First-principles data

[PET-OMAD-S (machine-learned potential)] NaAgCl2 (P4/mmm, No. 123): C44 = 10.00 GPa
[PET-OMat-S+D3(BJ) (machine-learned potential)] ordered CdS0.5Se0.5 (P3m1, No. 156): C44 = 12.83 GPa, ν (Hill average) = 0.375, isotropic aggregate V_P = 3.750 km/s, polycrystalline transverse sound velocity = 1.677 km/s, θ_D from the mean sound velocity = 187.9 K
[PET-OMat-S (machine-learned potential)] Ni2HgPb (P-6m2, No. 187): C44 = 27.04 GPa, max. Γ phonon freq. (computed cell) = 212.3 cm-1
[MACE-MPA-0 (machine-learned potential)] AgCuAl (Imm2, No. 44): C44 = 63.02 GPa, ν (Hill average) = 0.394